r²SCAN run on In vacancy with added H near the amorphous HfO2/amorphous In2O3 interface, in the amorphous In2O3, 0.8 Å away from interface 1 (remark: one site in one model; a metastable level in HSE06; the glass itself may hold the carrier; the same calculation in HSE06 missed its lab check) finished: transition level above valence band of amorphous In2O3 (+1/0) = 0.43 eV, transition level above valence band of amorphous In2O3 (0/-1) = 0.40 eV, transition level above valence band of amorphous In2O3 (-1/-2) = 0.56 eV